Computed values

B32 LiGa was studied in PBEsol, where its Hill-averaged shear modulus G_H equals 32.08 GPa, its E_Hill equals 78.71 GPa, its C11 equals 69.49 GPa, its C12 equals 37.27 GPa, its C44 equals 50.73 GPa and its Poisson's ratio (Hill) equals 0.227. ordered Ta₀.₅Nb₀.₅Mo (Fm3̄m) was studied in PET-MAD-S 1.6 (machine-learned potential), where its Hill-averaged shear modulus G_H equals 73.48 GPa, its E_Hill equals 191.2 GPa, its C11 equals 275.1 GPa, its C12 equals 102.8 GPa, its C44 equals 66.08 GPa and its Poisson's ratio (Hill) equals 0.301. Cr3Si-type Nb₃Sb was studied in PET-OMAD-S (machine-learned potential), where its Hill-averaged shear modulus G_H equals 82.95 GPa, its E_Hill equals 213.3 GPa, its C11 equals 301.2 GPa, its C12 equals 98.17 GPa, its C44 equals 72.45 GPa and its Poisson's ratio (Hill) equals 0.286. zircon-type LuVO₄ (at 9 GPa) was studied in PBEsol, where its Hill-averaged shear modulus G_H equals 57.36 GPa, its E_Hill equals 156.4 GPa, its C11 equals 341.8 GPa, its C12 equals 89.18 GPa and its C13 equals 121.2 GPa.